First-principles data

| Formula | Space group | Case | Method | Volume [Å³ per atom] |
|---|---|---|---|---|
| tetragonal CuAgZnSiTe4 | I-4, #82 | - | GGA-PBEsol | 27.5 |
| rhombohedral BaGa | R-3m, #166 | -3% uniaxial strain along [11-20] | HISS | 38.6 |